Computed values

Calculations on randomly distributed B_Si substitutional defects in orthorhombic nickel monosilicide (Pnma, orthorhombic) (defect-to-lattice-site ratio 6.2:100, corresponding to 12% of the silicon positions) with GGA-PBEsol (remark: a cell changed shape, which a film might not allow) yield a volumetric mass density of 6.18 g/cm^3 and a volume change relative to the perfect crystal with the same number of lattice sites (uncertainty at least 0.5 percentage points) of -3.9 %.
With r2SCAN+rVV10, we obtain for AlN(10-10), with one OH on each top Al and one H on each top N, after adsorbing 2.2 HCl per nm² (0.93 nm² supercell) (remark: a rebuilt layer, which a real surface needn't reach; the starting surface has a lower form) a mean net atomic charge (Bader) before modification, surface N that gains 1 added H neighbors of -2.29 e, a final-state mean Bader charge of surface nitrogen bonded to 1 added H of -1.94 e, a dbb(N–Al), mean over intact back bonds, before modification, surface N bonded to 1 added H of 1.882 Å and a final mean length of surviving N–Al back bonds at surface N coordinated by 1 added H of 1.890 Å.
With scalar-relativistic r2SCAN, we obtain for a two-atom system of uncharged N and Rh in free space (stationary N atom bombarded by Rh at the stated lab energy, classical treatment, repulsive wall only, lowest state found) (remark: not checked against measurements) a nuclear stopping cross section at 835 eV of 416 eV Å², a nuclear stopping cross section at 2504 eV of 786 eV Å², a nuclear stopping cross section at 8347 eV of 1340 eV Å² and a nuclear stopping cross section at 25040 eV of 1800 eV Å².
With one-shot HSE06 on r2SCAN+rVV10 orbitals and geometries, we obtain for a free-standing (-111) film of 3 cation layers cut from monoclinic (P21/c) HfO2 (with 4 H2O taken up on each face per 44 Å² cell) (remark: not checked against measurements; some molecules are loosely bound and turn easily; sensitive to the arrangement of H) an ionization potential change ΔI compared with the bare slab (bulk valence band top to vacuum level, both faces averaged) of -1.81 eV.
With r2SCAN + a Boltzmann size-effect model, we obtain for C15 MgCu₂ (J ⟂ [10-1] within the (111) surface plane, single crystal, Fuchs-Sondheimer-type diffuse surfaces with p = 0) (remark: not checked against measurements; its bulk resistivity comes from a calculation that missed its lab check) a line resistivity at 295 K (5 nm CD, aspect ratio 1) of 21.7 uOhm cm, a line resistivity at 295 K (10 nm CD, aspect ratio 1) of 13.0 uOhm cm and a line resistivity at 295 K (20 nm CD, aspect ratio 1) of 8.60 uOhm cm.
With RPBE ΔSCF on r2SCAN+rVV10 geometries, we obtain for a C atom (bonded to 3 H and Si; one of 3 alike) of intact adsorbed SiMe3(OH) on bare Ru(0001) (coverage 0.99 per nm²) (remark: not checked against measurements) a core-level C 1s binding-energy shift (relative to C bonded to 3 H and Si in gaseous SiMe3(OH), after adding the adsorbate-free surface's work function) of -0.86 eV.
With RPBE//r2SCAN+rVV10, we obtain for the etch step *ZrF4 + *O + HF(g) + H2O(g) → *ZrF4-F + *O-H + H2O(g) (HF splitting its H-F bond over ZrF4 and O, with H2O as the proton's relay) on fluorinated monoclinic ZrO2(-111), with 18.0 F per nm² (at a site with one Zr that starts bonded to O at 1.97, O at 1.99, O at 2.24, F at 2.02, F at 2.07, F at 2.16 and F at 2.36 Å, 1.33 nm² cell) (remark: not checked against measurements; the surface is metastable, as it has a lower form) an E(separated products) − E(separated reactants) of 1.28 eV.
Calculations on the reaction La-O + HF → La-F + H-O of one molecule with one La-O bond in amorphous phase of La₂O₃ (one representative bond of length 2.48 Å between the attacked La (bound to 7 O) and the departing O (bound to 4 La, at 93°, 98° and 103° to the bond)) with PBE0-D3(BJ) on r2SCAN+rVV10 geometries (remark: a learned potential made the glass) yield a calculated zone-centre energy gap of the cell prior to the molecule's arrival of 5.51 eV.